Formula; Space group; System; Theory; Result
Mn2CoPd3Ni9; Cm; -; PET-OMat-S (machine-learned potential); "Voigt–Reuss–Hill shear modulus 72.57 GPa; isotropic Young's modulus in the Voigt–Reuss–Hill (VRH) scheme 190.8 GPa; max. Γ phonon freq. (computed cell) 279.8 cm-1; E_mix (ref. CoPdNi₃ and MnPdNi₃, both R3m) -15.60 meV/atom; VRH Poisson's ratio 0.315; vL (polycrystal) 5.387 km s⁻¹"
antiperovskite OSnSr₃; -; Sr-site Ag, 1 in 24; PET-MAD-S 1.6+D3(BJ) (machine-learned potential); ΔE_sub 2.22 eV
MgHgS2; R-3m; neutral Mg-on-Hg antisite, 28-atom cell; DFT-LDA; "computed widest DOS gap near the Fermi level EF 1.267 eV; computed energy gap between occupied and unoccupied states 1.267 eV"
MnSe₆Ti₂; C2/m; -; rVV10; "near-Fermi-level density of states (DOS, window half-width ≈ 0.4 eV) 0.435 states/eV per atom; spin polarization near the Fermi level -9.41 %; largest on-site spin moment 2.818 μ_B"
Al₄BaGaZn₂; Immm; -; r2SCAN meta-GGA; avg. distance from Ga to its 2 NNs 2.484 angstrom
KNbO₃; Pm; K-site La, 1 in 6; HSE06 hybrid DFT; "computed widest DOS gap near the Fermi level EF 3.100 eV; computed energy gap between occupied and unoccupied states 0.000 eV"
Br₂Cl₄Cs₂Hf; C2/m; -; HSE06 hybrid DFT; computed smallest direct gap 5.091 eV
C₂Ti₃Zr; P3̄m1; C-site N (next to 6 Ti), 1 in 12; HSE06 hybrid DFT; ΔE_sub -1.87 eV
CoNiCuAl3; P4mm; (110) surface, 6.1 Å film; DFT (PBEsol); "near-Fermi-level density of states (DOS, window half-width ≈ 0.2 eV) 0.582 states/eV per atom; spin polarization near the Fermi level -14.90 %"
BaSiTe3; P-1; -; DFT (PBEsol); E_form -0.70 eV per atom
Y5NiPb3; P63/mcm; Co substituting for Ni, 1 in 4; r2SCAN+rVV10; near-Fermi-level density of states (DOS, window half-width ≈ 0.4 eV) 0.629 states/eV per atom
Mo₃Se₈Ta; P6̄m2; Se-site Te (site 4 of 4), 1 in 24; r2SCAN+rVV10; near-Fermi-level density of states (DOS, window half-width ≈ 0.4 eV) 0.204 states/eV per atom